Calculated properties

We ran PBEsol on r2SCAN geometries on solute Co atoms in ruthenium monoaluminide (Pm-3m) (chemical potentials bounded by the elemental phases or spontaneous vacancy formation, competing compounds not considered) (remark: the same calculation in r2SCAN missed its lab check; this route is in doubt) and found that its equilibrium E_a for Ru-vacancy-assisted diffusion from the ground-state site, Ru-rich is 4.11 eV, its activation energy for Al-vacancy-mediated diffusion at equilibrium under Ru-rich conditions, referenced to the most stable site is 6.38 eV, its activation energy for Ru-vacancy-mediated diffusion at equilibrium under Al-rich conditions, referenced to the most stable site is 2.86 eV and its equilibrium E_a for Al-vacancy-assisted diffusion from the ground-state site, Al-rich is 10.13 eV.